Computed values

Compound; System; Functional; Remark; Result
clean (100) surface of germanium with p(2×2) ordering of buckled dimers; N atom (bonded to 2 C, and to Ge of the surface) of intact adsorbed pyridine, at a coverage of 0.78/nm²; r²SCAN ΔSCF on r²SCAN+rVV10 geometries; "not checked against measurements; less sure, as electrons probably drifted into a level that the hole pulls down"; "core-level N 1s binding-energy shift (relative to N bonded to 2 C in gaseous pyridine) 0.50 eV; final-state (screening) part of the N 1s shift (relative to N bonded to 2 C in gaseous pyridine) -2.62 eV"
gas-phase bond fission of InCl2(NSi2H6) yielding InCl(NSi2H6) + Cl; -; ωB97M-V//ωB97X-D3(BJ); not checked against measurements; bond dissociation energy at 0 K 3.82 eV